First-principles data

At the r²SCAN+D3(BJ)-ATM level, an ultrathin sheet of monoclinic GaBNP [No. 12] (5-layer) shows an ionisation energy of 5.54 eV. At the vdW-DF2 level, the neutral Al vacancy (next to 8 Cu and 4 Ti) in tetragonal TiCu4ZnAl2 [No. 123] (32-site supercell) shows a density of states within about 0.4 eV of the Fermi energy of 0.485 states/eV per atom. According to optB88-vdW, the (1 0 0) orthorhombic Y2Rh2Zn surface [No. 71] (film 10.2 angstroms in thickness) has a theoretical band gap E_g of 0.00 eV. According to r²SCAN+SOC, a Ti dopant on a Zr site in tetragonal HfZr2NbN4 [No. 123] (substituted fraction x = 1/8) has a substitutional energy of 0.16 eV. At the r²SCAN level, Li substituting for Ga in Zr2GaC [R3m] (1 in 7) shows a unit cell dimension a of 3.322 Å, a c of 21.51 Å, an average distance from the dopant site to its 13 nearest neighbors of 3.110 Å and a change in average atomic volume of 0.505 %. At the r²SCAN+rVV10 level, Ra2FeTaO6 [Fm-3m] (remark: not the ground state) shows a maximum site-projected spin moment of 4.093 Bohr magnetons. At the PBEsol level, a Bi dopant on a Sr site in tetragonal BaSr2Sc2O6 [No. 139] (substituted fraction x = 1/6) (remark: doubtful) shows a total spin magnetic moment of the cell of 0.125 Bohr magnetons and a maximum site-projected spin moment of 0.004 Bohr magnetons. According to LC-ωPBE, a neutral Cd antisite on the Co site in rhombohedral CdCoC2O6 [No. 148] (40-site supercell) has a theoretical gap between the highest occupied and lowest unoccupied levels of 10.07 eV, a total spin magnetic moment of the cell of 9 Bohr magnetons and a maximum site-projected spin moment of 2.701 Bohr magnetons.